Formula; Space group; Method; V/N [Å³/atom]
thallium silver vanadium oxide (Tl2AgVO4); P21/m; r2SCAN+rVV10; 16.7